At the LDA level, a sheet of ordered GaTe₀.₅Se₀.₅ [#8] (4L) (remark: doubtful) shows an ionization energy of 5.08 eV. According to vdW-DF-cx, a MgCdZn₂S₄(112̄0) slab [#160] (7.8 Å thick film) has an ionization energy of 6.03 eV.